Simulation summary

Within HSE06-D3(BJ) on r2SCAN+rVV10 geometries, one NO molecule on free-standing graphene with a six-atom hole (one ring) (dissociated and chemisorbed) (remark: one such state, which may not be the lowest; the spin state depends on the k-mesh) is found to have a largest counter-aligned local moment, magnitude within its PAW sphere of 0.56 Bohr magnetons and a largest on-site moment in the PAW sphere, magnitude of 0.57 Bohr magnetons.
A Zn atom (neighbours O at 1.94, 1.98 and 2.03 Å; H at 1.64 Å; nearest metal Zn at 2.87 Å; 1.64 Å from the defect) at an O vacancy holding one H (charge +1; as H on metal; the missing O was bonded to 1 In and 2 Zn; nearest metals Zn at 1.9 Å, Zn at 2.0 Å, In at 2.3 Å, Zn at 2.8 Å and Zn at 3.1 Å) in a-In–Ga–Zn–O with cation ratio In:Ga:Zn = 5:1:6 was studied in r2SCAN ΔSCF (remark: not checked against measurements; a learned potential made the glass; includes a lasting rearrangement of the glass; without the cell's charged background, about 0.2 eV higher per unit of positive charge), where its Zn 2p BE shift vs. mean Zn BE of the defect-free film equals 0.19 eV.